DFT results

At the r2SCAN level, wurtzite MgSe [P6$_{3}$mc, hexagonal] shows a modulus of elasticity in shear of 17 GPa and an E-modulus of 47 GPa. At the r2SCAN level, Pt$_{2}$Ta [Cmcm, orthorhombic] shows a modulus of elasticity in shear of 85 GPa and an E-modulus of 231 GPa. At the r2SCAN level, ZrMnB4 [Pbam] shows a modulus of elasticity in shear of 205 GPa and an E-modulus of 473 GPa. According to r2SCAN, NbSr$_{2}$O$_{4}$ [I4/mmm, tetragonal] has a modulus of elasticity in shear of 69 GPa and an E-modulus of 178 GPa. At the r2SCAN level, CdSc$_{3}$N [Pm$\bar{3}$m, cubic] shows a modulus of elasticity in shear of 88 GPa and an E-modulus of 209 GPa. At the r2SCAN+U+rVV10 level, CuCr2O4 [I41/amd] shows a modulus of elasticity in shear of 84 GPa and an E-modulus of 219 GPa. According to r2SCAN+U, Na$_{2}$LiMgCO$_{7}$P [P2$_{1}$/m, monoclinic] has a modulus of elasticity in shear of 28.4 GPa and an E-modulus of 74.7 GPa. According to r2SCAN, CaV2O6 [C2/m] has a modulus of elasticity in shear of 29 GPa and an E-modulus of 68 GPa. At the r2SCAN level, Mg$_{2}$BaO$_{3}$ [C2/m, monoclinic] shows a modulus of elasticity in shear of 22 GPa and an E-modulus of 58 GPa. According to r2SCAN+rVV10, SiAs$_{4}$Te$_{7}$ [P$\bar{3}$m1, trigonal] has a modulus of elasticity in shear of 27 GPa and an E-modulus of 65 GPa. According to r2SCAN+rVV10, Ti$_{3}$Nd$_{2}$O$_{8}$Cl$_{2}$ [Pbcn, orthorhombic] has a modulus of elasticity in shear of 53 GPa and an E-modulus of 134 GPa. According to r2SCAN+rVV10, HfCa$_{6}$Se$_{8}$ [Fm$\bar{3}$m, cubic] has a modulus of elasticity in shear of 33 GPa and an E-modulus of 80 GPa. At the r2SCAN level, Ni$_{9}$Mg$_{2}$O$_{13}$ [Cm, monoclinic] shows a modulus of elasticity in shear of 74 GPa and an E-modulus of 196 GPa. According to r2SCAN, FeY [R$\bar{3}$m, rhombohedral] has a modulus of elasticity in shear of 19 GPa and an E-modulus of 47 GPa. According to r2SCAN, V$_{2}$AlO$_{4}$ [Fd$\bar{3}$m, cubic] has a modulus of elasticity in shear of 91 GPa and an E-modulus of 239 GPa. At the r2SCAN+U level, Cu5O2(AsO4)2 [P-1] shows a modulus of elasticity in shear of 41 GPa and an E-modulus of 101 GPa. According to r2SCAN, CoTa$_{2}$B$_{2}$ [Immm, orthorhombic] has a modulus of elasticity in shear of 204 GPa and an E-modulus of 494 GPa. At the r2SCAN level, Al4C2SeS [I-4] shows a modulus of elasticity in shear of 71 GPa and an E-modulus of 177 GPa. At the r2SCAN+U level, Ba3Mo2O8 [C2] shows a modulus of elasticity in shear of 25 GPa and an E-modulus of 65 GPa. According to r2SCAN+U+rVV10, Mn$_{3}$Sb$_{5}$O$_{9}$I$_{3}$ [P$\bar{1}$, triclinic] has a modulus of elasticity in shear of 13 GPa and an E-modulus of 34 GPa. At the r2SCAN level, V$_{2}$CuBaNa$_{2}$O$_{8}$ [C2/c, monoclinic] shows a modulus of elasticity in shear of 33.8 GPa and an E-modulus of 88 GPa. According to r2SCAN, BeZnGe$_{2}$N$_{4}$ [I$\bar{4}$, tetragonal] has a modulus of elasticity in shear of 124.3 GPa and an E-modulus of 308 GPa. At the r2SCAN level, galena (PbS) [Fm$\bar{3}$m, cubic] shows a modulus of elasticity in shear of 32 GPa and an E-modulus of 81 GPa. In the lab, it shows a shear modulus of 33 GPa (cubic, polycrystal, 293 K, isotropic average from single-crystal data) and a Young's modulus of 70.2 GPa (rock salt, ultrasonic sound velocity). According to r2SCAN, GaSc$_{2}$As [Cmcm, orthorhombic] has a modulus of elasticity in shear of 53 GPa and an E-modulus of 132 GPa.